Simulation summary

Within ωB97M-V/SMD//B3LYP-D4, Si–N bond cleavage by aqueous OH⁻ in the silicon nitride cluster model Si(NHSiH3)(NH2)2-NHSiH3 (extra explicit waters: 3, etchant: 1 M, mechanism: associative, path: alternative to the lowest found) (remark: this method missed its lab check; ωB97M-V's Si-N barriers are far below those from measured etch rates) is found to have a largest free energy barrier at 25 °C measured from the reactants or any preceding minimum of 61.7 kJ mol⁻¹. the Ni_Mo defect 1.1 Å beneath the Si-terminated surface of tetragonal MoSi2(112) was studied in rev-vdW-DF2 (remark: this method missed its lab check on pure metals; metastable, as a structure with a displaced host atom lies lower), where its substitution energy relative to bulk Mo and ferromagnetic bulk Ni equals 1.06 eV and its ΔE_seg (this site minus the equivalent site at 5.0 Å depth) equals -0.77 eV. The reaction O-H* + Mo(NtBu)2(NMe2)2 → O-Mo(NtBu)2(NMe2)* + HNMe2 (Mo(NtBu)2(NMe2)2 = bis(tert-butylimido)bis(dimethylamido)molybdenum) at a full inhibitor layer of acetic acid (bound by AcOH + OH* → C2H3O2* + H2O; 3.4 per nm²), less one molecule per cell, on amorphous SiO2 with 4.1 OH/nm² (1.45 nm² supercell) was studied in r2SCAN+rVV10 (remark: not checked against measurements; an unconfirmed saddle; one patch of a glass that a learned potential made; the slab has a lower form), where its TS energy relative to separated reactants equals -0.82 eV and its activation energy from the adsorbed state equals 0.14 eV. Within TASK on r2SCAN+rVV10 geometries, a polar Pca2_1 Hf0.5Zr0.5O2(111) slab between the (0001) faces of two ruthenium electrodes shorted together (6 cation planes thick, ordered alloy, hcp Ru strained to fit the film, abrupt single-domain model, polarization counted from cubic fluorite, with Si in place of all the outermost cations at its top interface, polarized toward the top interface) (remark: not checked against measurements; the film became distorted at an interface) is found to have a normal component of the electric field within the film (negative if directed against the polarisation) of 3.5 MV/cm. Within r2SCAN, oxygen-site nitrogen complexed with hafnium-site strontium (N_O–Sr_Hf) in monoclinic hafnium oxide (charge +3, at a 3-fold site of O, C1 symmetry, local vibrational mode: the highest of 2, mainly a stretch of O-N) is found to have a fraction of the mode's kinetic energy localized on the defect's N atom of 0.59, a modal KE fraction (O neighbour, 1.25 Å from defect N) of 0.37 and a modal KE fraction (O neighbour, 1.28 Å from defect N) of 0.03. a parallel bilayer of PtS2 sliding from AbC AbC to AbC BcA stacking (site letters run upward through the stack, cations lowercase and anions uppercase) was studied in LDA (remark: not checked against measurements), where its lattice const. (fixed to the 1L value) equals 3.519 Å, its sliding barrier (out of AbC AbC stacking) equals 104.32 meV per unit cell, its sliding barrier per area (out of AbC AbC stacking) equals 9.730 meV/Å², its sliding barrier (out of AbC BcA stacking) equals 5.21 meV per unit cell and its peak interlayer shear stress (out of AbC AbC stacking) equals 2427 MPa. TiAl3-type TaGa3 (after r2SCAN structural relaxation) was studied in r2SCAN + Boltzmann transport with a constant relaxation time (remark: this method missed its lab check on Hall coefficients for a constant mean free path; the mean Hall coefficient's sign depends on the scattering that is assumed), where its ordinary RH at 295 K (H ∥ a, low-field limit, negative if electron-like) equals -23.3 ×10⁻¹⁰ m³/C, its low-field ordinary Hall coeff. (295 K, B ∥ c, n-type negative) equals 36.4 ×10⁻¹⁰ m³/C and its direction-averaged ordinary low-field Hall coefficient RH at 295 K (negative for electrons) equals -3.40 ×10⁻¹⁰ m³/C. the Al-terminated θ-CuAl2(110) / 2 atomic planes of rock-salt TiN(001) / Al-terminated θ-CuAl2(110) junction (listed from the bottom up, matched at 5:12:5 surface cells, strained by up to 2.8%, each crystal's close-packed rows turned from the last one's by 16° then 16°) was studied in r2SCAN (remark: this method missed its lab check; an idealized interface), where its adhesive work between TiN and the CuAl2 above it equals 1.09 J/m2. Interstitial oxygen complexed with interstitial oxygen (O_i–O_i) in monoclinic HZO (space group Pc) (polar orthorhombic phase, Hf and Zr in alternate (001) planes, charge +1, spin 1/2, about C1 symmetry, nucleus: Zr with 7 O at 2.04 to 2.25 Å, 2.18 Å from the atom with the most spin) was studied in PBEsol on HSE06 geometries (remark: this charge is never the stable one; the isotropic part is numerically unsure by about 3 MHz; the isotropic part lacks core polarization), where its ⁹¹Zr isotropic hyperfine coupling constant equals 1.47 MHz. an adlayer of atomic N on Al-terminated γ-TiAl(110) (1.37 nm² cell) was studied in rev-vdW-DF2 (remark: not checked against measurements; the surface itself rearranges; lies above a mixture of thinner and denser layers in rev-vdW-DF2; may be far too high, as forms that rebuild the surface were set aside), where its average formation energy per adsorbate at a coverage of 11.0 nm⁻², relative to gas-phase N2 equals -1.71 eV, its average formation energy per adsorbate at a coverage of 11.7 nm⁻², relative to gas-phase N2 equals -1.73 eV and its average formation energy per adsorbate at a coverage of 13.9 nm⁻², relative to gas-phase N2 equals -1.76 eV. Within ωB97X-D3(BJ), the transition state of the gas-phase ligand exchange RhCp(CO)2 + Al(CH3)3 → Rh(CH3)(CO)2 + Al(CH3)2Cp (singlet-state reaction) is found to have an abs(ν_imag) of 48 cm^-1, a d(Rh–Al) of the additional bond between the reactants of 2.37 Å, a Mayer bond order of the additional Rh–Al bond between the two reactants of 0.49 and a net charge of the first reactant fragment from Hirshfeld population analysis of 0.06 e. the Σ43 (556)[1-10] symmetric tilt grain boundary in bcc Nb was studied in LAK + Landauer transport (remark: the same calculation in r2SCAN missed its lab check; a lower structure may exist), where its resistance–area product (RA) equals 0.480 fΩ m², its mean probability of electron backscattering at the interface equals 47.0 % and its area-normalized Landauer conductance equals 0.9793 ×10¹⁵ S/m². Within r2SCAN, O at the Cu/TaN coincidence phase boundary, (111) plane of Cu against the Ta-terminated (0001) plane of WC-type TaN (one solute atom per 0.66 nm², with TaN strained -0.6% and -0.6% to fit a 4:3 surface-cell match at 30° rotation) (remark: this method missed its lab check; an idealized interface, with no sites tried inside the TaN; the host has moments that may be an artifact; the conductor would break within itself first) is found to have a Rice-Wang embrittlement energy per solute atom, signed negative for embrittlers and positive for cohesion enhancers, solute ending up on the TaN fracture surface of -2.92 eV and a change in Griffith work of interfacial separation due to the solute, per unit area, solute on the TaN free surface after cleavage of -0.70 J/m2. Within PBE0-D3(BJ)//ωB97X-D3(BJ), the gas-phase electron–CHF2CHF collision process yielding the C2HF3⁺ fragment ion, a neutral H atom and 2 free electrons (parent molecule: 1,2,2-trifluoroethyl radical) (remark: not checked against measurements) is found to have a thermochemical threshold Eth(0 K) of 11.62 eV. Within PBEsol + Boltzmann transport with a constant mean free path, orthorhombic hafnium molybdenum germanide (HfMoGe) (space group Pnma) (r2SCAN-relaxed structure, b < a < c) (remark: not checked against measurements) is found to have a three-axis average of the transverse orbital MR at a field-mean free path product of 100 T nm of 2.7 %, a three-axis average of the transverse orbital MR at a field-mean free path product of 1000 T nm of 71 %, a three-axis-averaged longitudinal orbital magnetoresistance at Bλ = 100 T·nm of 1.1 % and a three-axis-averaged longitudinal orbital magnetoresistance at Bλ = 1000 T·nm of 23 %. Within optB88-vdW//rev-vdW-DF2, HCOOH(ads) → HCOO(ads) + H(ads) on the Ni(111) surface (remark: not checked against measurements) is found to have a ΔEr (each adsorbed species calculated separately) of -0.73 eV.